Calculated properties

Compound & System & Functional & Remark & Result \\
\hline
surface reaction MoO(OH)Br$_2$(ads) + H(ads) → MoOBr$_2$(ads) + H$_2$O(ads) on Mo(321) & - & optB88-vdW//rev-vdW-DF2 & this method puts whole depositions too far uphill; a pose with a barely broken bond is lower & ΔE$_{rxn}$ (species adsorbed separately) 1.23 eV \\
methylated amorphous SiO$_2$ with 2.8 × 10¹⁴ Si-CH$_3$/cm² and 1.4 × 10¹⁴ OH/cm² (SiOCH model) & reaction O-H* + SiH2(NEt2)2 → O-SiH2(NEt2)* + HNEt2 (SiH2(NEt2)2 = bis(diethylamino)silane) at a full inhibitor layer of (dimethylamino)trimethylsilane (bound by SiMe3(NMe2) + H* → SiC3H9* + C2H7N; 0.7 per nm²), surface cell area 1.45 nm² & ωB97M-V//r2SCAN+rVV10 & not checked against measurements; one patch of a glass that a learned potential made; the by-product is still bonded; the slab may have a lower form & ΔE (separated reactants → intermediate with by-product still attached) -0.86 eV \\
reaction AlCpCl* → AlCl* + (Cp)* on Al-terminated Al3Ta(110) & - & rev-vdW-DF2 & this method puts whole depositions too far uphill & ΔE$_{rxn}$ (species adsorbed separately) 0.52 eV \\
amorphous HfO$_2$ surface with an OH density of 6.7 nm⁻² & reaction MoO2Cl2 → MoO2Cl* + Cl* at a full inhibitor layer of (dimethylamino)trimethylsilane (bound by SiMe3(NMe2) + H* → SiC3H9* + C2H7N; 2.5 per nm²), less one molecule per cell,, surface cell area 1.19 nm² & optB88-vdW//r2SCAN+rVV10 & not checked against measurements; one patch of a glass that a learned potential made & E(adsorbed products) − E(separated reactants) -1.62 eV \\
reaction Ti(NH3)(Cp)* → Ti(NH2)(Cp)* + H* on N/Ti-terminated TiN(100) & - & r2SCAN+rVV10//rev-vdW-DF2 & this method puts whole depositions too far uphill & ΔE$_{rxn}$ (species adsorbed separately) -0.96 eV \\
reaction Ru(hfac)(CO)* → Ru(hfac)* + CO* on Ru(0001) & hfac: hexafluoroacetylacetonate & rev-vdW-DF2 & this method puts whole depositions too far uphill & ΔE$_{rxn}$ (species adsorbed separately) 0.07 eV \\
otherwise adsorbate-free Si(001) 2×1 surface with one Ge atom in the subsurface directly under the adsorption site & reaction SiH3* → SiH2* + H* (decomposition of an adsorbed fragment; the group's H moves to a surface Si atom that is three or more bonds from its site, and its Si atom bonds to a surface Si atom that is bonded to its site) at the two atoms of one dimer (Si-SiH3 and Si-H), 2.36 nm² supercell & rev-vdW-DF2//r2SCAN+rVV10 & not checked against measurements; a bare dimer is flat rather than buckled in some state & reaction energy into the product at the optimal site identified -0.83 eV \\
cleavage of iodine from surface-bound SiF$_2$I$_2$, with SiF$_2$I and I both staying adsorbed, on Mo$_3$Si(110) terminated by silicon & - & rev-vdW-DF2 & not checked against measurements & ΔE$_{rxn}$ (species adsorbed separately) -0.66 eV \\
splitting of Ir(PF$_3$)$_3$* into Ir(PF$_3$)$_2$* + PF$_3$* on the mixed aluminum/iridium-terminated IrAl(110) surface & - & optB88-vdW//rev-vdW-DF2 & this method puts whole depositions too far uphill & ΔE$_{rxn}$ (species adsorbed separately) -0.94 eV \\
formation of 2 carbon adatoms from surface-bound C2 on the Si-terminated (10-12) facet of NbSi$_2$ & - & rev-vdW-DF2 & not checked against measurements & ΔE$_{rxn}$ (species adsorbed separately) 0.29 eV \\
scission of surface-bound Al(CH$_3$)$_2$I into surface-bound Al(CH$_3$)I and CH$_3$ on Cu(111) & - & r2SCAN+rVV10//rev-vdW-DF2 & this method puts whole depositions too far uphill; a bond is so stretched that an adsorbate may be little more than its pieces & ΔE$_{rxn}$ (species adsorbed separately) 0.25 eV \\
the reaction H2* → 2 H* on Si-terminated CoSi2(111) & - & r2SCAN+rVV10//rev-vdW-DF2 & not checked against measurements & ΔE$_{rxn}$ (species adsorbed separately) -0.96 eV \\
amorphous Al2O3 with 7.2 OH per nm² & reaction O-H* + MoOCl4 → O-MoOCl3* + HCl at a full inhibitor layer of acetylacetone (enol) (bound by Hacac + OH* → C5H7O2* + H2O; 3.6 per nm²), 1.11 nm² cell & HSE06-D3(BJ)//r2SCAN+rVV10 & not checked against measurements; a product has no bond to the surface, and might desorb; one patch of a glass that a learned potential made; the slab has a lower form & E(adsorbed products) − E(separated reactants) 0.96 eV; reaction energy to the fully separated products, referenced to the separated reactants -0.12 eV \\
reaction CNH* → NH* + C* on Si-terminated hexagonal MoSi2(10-11) & - & r2SCAN+rVV10//rev-vdW-DF2 & not checked against measurements & ΔE$_{rxn}$ (species adsorbed separately) -0.60 eV \\
amorphous Si3N4 with 4.3 F and 4.3 NH per nm² & etch step F2(g) → F (on a further H) + F (on a further N), with the surface's N-H parted, which frees HF (the first reaction of F2 near the Si-N back bond of (*N)SiF3; once the site has reacted with 2 HF), at a site with one Si that starts bonded to F at 1.57, F at 1.58, F at 1.58 and N at 1.67 Å, 1.16 nm² cell & rev-vdW-DF2//r2SCAN+rVV10 & not checked against measurements; its edge-sharing tetrahedra may be unusually reactive; one patch of a glass that a learned potential made; one site of one small amorphous model; the surface is metastable, as it has a lower form & ΔE (separated reactants → product) -1.48 eV \\
reaction Al(iPr-amd)(C2H5)2* → Al(iPr-amd)(C2H5)* + C2H5* on Al-terminated θ-CuAl2(001) & iPr-amd: N,N'-diisopropylacetamidinate & optB88-vdW//rev-vdW-DF2 & this method puts whole depositions too far uphill & ΔE$_{rxn}$ (species adsorbed separately) -0.61 eV \\